According to B3LYP-D4/C-PCM, the intermediate in the aqueous cleavage of the Hf-O bond of HfF3-OSi(OH)3 (a cluster model of a silicate of Hf) by HCl (3 further explicit waters, etchant at 1 mol/L, its parts already together, a path on which the metal first binds the new group; at this point: with the bond whole and a new group other than water on the metal) has a Hf-O distance (bond to the leaving group) of 2.280 Å, a Hf-Cl distance (new bond) of 2.527 Å and an angle between the new bond and the bond to the leaving group of 86 degrees.
At the ωB97M-V/SMD//B3LYP-D4 with 12 explicit outer waters and a learned potential's vibrations level, the aqueous conversion of [Fe(C6H5O2)(H2O)4]²⁺ (octahedral, sextet, ligand bound by 1 phenolic O and 1 phenolic OH, protonated at coordinated phenolic O) to [Fe(C6H5O2)(H2O)5]²⁺ (octahedral, sextet, ligand bound by 1 phenolic O, protonated at phenolic O) (balanced by liquid water; ligand, in any protonation state: catecholate) (remark: not checked against measurements; unsure by about 10 kJ/mol; a ligand is largely a radical, so the oxidation state is only formal) shows a standard Gibbs energy change at 25 °C of 8.0 kJ/mol.